Compound & Space group & System & Theory & Computed VBM–CBM gap [eV] \\
\hline
CaPb2Te3 & Immm & (010) surface, 9.6 Å film & HSE & 1.58 \\